Simulation summary

CdI2-type Te2V, -0.5% [0001] uniaxial strain | PBEsol+DMFT | calculated energy gap 0.0 eV
Heusler ZrRh2Sn in Fm-3m | r2SCAN | formation energy per atom -0.8 eV atom⁻¹
As2Ga2InN in Imm2 | MACE-MPA-0 (machine-learned potential) | lowest optical-branch frequency at the BZ center (negative for an imaginary mode) 54.47 cm^-1
Ga2Al2BAs5 in R3m, -1.2% uniaxial strain along [0001] | SevenNet-0 (machine-learned potential) | strain energy Es 1.034 meV per atom | stress along the uniaxial loading direction (positive for tension) -1.284 GPa
AlAsO4 in Cmcm | LDA | calculated min. direct gap 2.819 eV
LuPt3Ge in P4mm | HSE12s | atomic volume 18 Å3/atom
In2MgS4 in P6_3mc, +1% [1-100] uniaxial strain | SevenNet-l3i5+D3(BJ) (machine-learned potential) | strain energy Es 0.313 meV per atom | stress along the uniaxial loading direction (positive for tension) 0.425 GPa
LaFeO3 in P4/mbm | HISS | largest atomic spin magnetic moment 4.237 μ_B; vs measured: LaFeO3 (orthorhombic perovskite, Pnma): ordered moment = 4.4 μB (for Fe, neutron diffraction)
Cd2N2Ni3Y3 in R-3m, at the lattice parameters of Y3Ni3Zn2N2 | r2SCAN | electronic DOS in a window of about ±0.4 eV centered on the Fermi energy 0.410 states/eV per atom
CGaNbZr in P-6m2, ordered P-6m2 structure with 33% unlike-atom pairs | r2SCAN | electronic DOS in a window of about ±0.4 eV centered on the Fermi energy 0.334 states/eV per atom
C3GaNb4 in P6_3/mmc | TM (remark: doubtful: it includes the strain energy of another functional's geometry) | formation energy per atom -0.7 eV atom⁻¹
NiPdPt2Zr4 in P1, ordered P1 structure with 67% unlike-atom pairs | r2SCAN | atomic volume 18 Å3/atom